Task: estimate the LDA result for polar orthorhombic (Pca21) HfO2 with Mg on 3.12% of the cation sites and compensating vacancies on 1.56% of the O sites ((111) film at +2% biaxial strain, one quasi-random Hf31MgO63 cell) (remark: not checked against measurements).
Answer: calculated energy gap (counting any defect levels) 3.73 eV

Q: What does HSE06 on r2SCAN geometries give for the intrinsic I1 fault on the (0001) plane in hexagonal InP (indium phosphide) in P63mc?
A: The −eΔφ across the fault, going toward the cation face (φ = electrostatic potential) is -0.019 eV.

Task: estimate the ωB97X-D3(BJ) result for the gas-phase proton-transfer reaction TiCl4 + H2O2 → Ti(OOH)Cl3 + HCl.
Answer: activation entropy at 298 K and 1 bar relative to the separated reactants on the singlet surface -161.5 J/(mol K) and zero-point energy correction to the activation enthalpy from separated reactants (singlet pathway) -6.8 kJ mol⁻¹

Q: What does transition-state theory on r2SCAN+rVV10 give for the reaction Mo(CO)6 → Mo(CO)5* + CO at a full inhibitor layer of ethanethiol (bound by EtSH + OH* → C2H5S* + H2O; 4.5 per nm²), less one molecule per cell, on amorphous Al2O3 with 7.2 OH per nm² (1.11 nm² cell, gas at 10 Pa) (remark: not checked against measurements; one patch of a glass that a learned potential made; the slab has a lower form; with estimated vibrations)?
A: The log10(ν / s⁻¹) of the reaction out of the adsorbed state at 250 °C is 11.6 and the base-10 logarithm of the unimolecular rate constant from the adsorbed state in s⁻¹ at 250 °C is 0.3.

Task: estimate the ωB97X-D3(BJ) result for the transition state of the gas-phase ligand exchange SiH3N(CH3)2 + AlCl3 → SiH2ClN(CH3)2 + AlHCl2 (singlet path).
Answer: r_Si–H (breaking bond) 1.77 Å, Si-H Mayer bond order (breaking bond) 0.39, r_Al–Cl (breaking bond) 2.19 Å, Al-Cl Mayer bond order (breaking bond) 0.81, r_Si–Cl (forming bond) 2.48 Å and Mayer bond order of the incipient Si···Cl bond 0.48

Task: estimate the CCSD(T)//ωB97X-D3(BJ) result for the gas-phase dissociative electron attachment e⁻ + SiH2Me2 → SiH2Me + CH3⁻ (remark: not checked against measurements).
Answer: 0 K thermochemical threshold energy 3.76 eV

Q: What does ωB97X-D3(BJ) give for gaseous Co(NMe2)2⁻ (triplet, anion of: bis(dimethylamido)cobalt)?
A: The Hirshfeld partial charge on cobalt is -0.01 e, the charge per NMe2 ligand (Hirshfeld) is -0.50 e, the Hirshfeld spin on Co is 1.90 and the spin population per NMe2 group (Hirshfeld) is 0.05.

Task: estimate the HSE06 result for interstitial N in cubic Y2O3 in Ia-3 (remark: a lower state may be missing; a further charge may be stable; this method missed its lab check).
Answer: max. stable charge state q 3 e

Q: What does r2SCAN give for substitutional F_O in the a-SiO2-based stack between Ru(0001) electrodes, O excess 1.1 nm⁻² (in a-SiO2, 4.6 Å from the outermost atomic plane of the electrode at interface 1, coordinated by 2 Si, 10.5×10¹³ cm⁻²) (remark: one site in one model; includes a wider rearrangement of the stack; not checked against measurements)?
A: The E_f at the electrode's EF (F2 and O2 molecule references) is 1.96 eV.

Task: estimate the r2SCAN on r2SCAN+rVV10 geometries result for intact adsorbed Hf(OiPr)4 on hydroxylated α-cristobalite SiO2(101) (single silanols, 4.9 OH/nm²) (adsorbed at a surface density of 0.61 × 10¹⁴ per cm²) (remark: at best metastable, as a reacted form is lower).
Answer: adsorbate-induced VL shift vs. the surface before adsorption -0.30 eV

Q: What does transition-state theory on RPBE with PBEsol's prefactor give for a single Rh adatom at an A step (with a square microfacet) of Ru(0001) (remark: the same calculation in r2SCAN+rVV10 missed its lab check on barriers; the prefactor is assumed, and may be tenfold off)?
A: The step-edge exchange rate per path for adatom descent at 25 °C is 6.9 s⁻¹, the step-edge exchange rate per path for adatom descent at 100 °C is 1500 s⁻¹, the step-edge exchange rate per path for adatom descent at 250 °C is 740000 s⁻¹ and the step-edge exchange rate per path for adatom descent at 400 °C is 2.3e+07 s⁻¹.

Q: What does PBEsol ΔSCF on r2SCAN+rVV10 geometries give for a C atom (in C3H7O; bonded to H, O and 2 C) of reacted acetone (turned into C3H7O (with H from the slab, on Si)) on Si(100)-(2×1) with one OH and one H coadsorbed on each dimer in a non-alternating arrangement along the row (adsorbed at a surface density of 0.85 × 10¹⁴ per cm²) (remark: not checked against measurements; other products may be lower)?
A: The core-level C 1s binding-energy shift (relative to C bonded to O and 2 C in gaseous acetone) is -3.08 eV.